WC run on BaPtTeS6 [P-31m, trigonal] finished: N(E) within ~0.4 eV of EF = 0.663 states/eV per atom